Computed values

With PBE+D3(BJ), we obtain for α-AuSe (C2/m) (started as C2/m (form 2)) a shortest Au nearest-neighbor distance of 2.454 Å.